{"formula": "sp²-bonded a-BN", "case": "reaction B-N + HCl → B-Cl + H-N of one molecule with one B-N bond, one representative bond, d(B–N) = 1.44 Å, forming ∠B–N–B = 110° and 119°, attacked B bound to 3 N, leaving N to 3 B", "xc": "transition-state theory on r2SCAN+rVV10", "remark": "not checked against measurements; the glass is a bond-switching model; the highest of 2 saddles; a higher saddle may lie on the way; no tunnelling or back reaction", "log10 of the prefactor in s⁻¹ (including the zero-point term, 900 °C)": 12.8}
{"formula": "monoclinic ZrO2", "case": "Fe substitutional on Zr, charge -2, spin 2, about C1 symmetry, nucleus: Zr with 7 O at 1.96 to 2.34 Å, 3.87 Å from the atom with the most spin", "xc": "r2SCAN on HSE06 geometries", "remark": "hardly checked against measurements for such a metal; the isotropic part is numerically unsure by about 3 MHz; the isotropic part lacks core polarization; in a test radical the isotropic part was over 25% off the all-electron value", "isotropic ⁹¹Zr hyperfine coupling a [MHz]": -1.81}
{"formula": "CH4 on the bare silver (111) surface", "case": "0.87 intact molecules per nm²", "xc": "r2SCAN+rVV10", "deformation energy of the surface [eV]": 0.00, "deformation energy of the adsorbate [eV]": 0.00, "interaction energy of the deformed adsorbate and surface [eV]": -0.16, "nonlocal dispersion term of the adsorption energy [eV]": -0.12, "zero-point energy change on adsorption [eV]": 0.01, "highest harmonic wavenumber of the adsorbate [cm-1]": 3135}
{"formula": "amorphous In-Ga-Zn oxide (In:Ga:Zn = 5:1:3)", "case": "Zn atom (neighbours O at 1.99, 2.01, 2.08, 2.11 and 2.20 Å; nearest metal Zn at 2.86 Å), defect-free, quenched sample 5", "xc": "r2SCAN", "remark": "not checked against measurements; a learned potential made the glass", "initial-state Zn 1s binding-energy shift (relative to its element's mean in the defect-free film) [eV]": -0.21}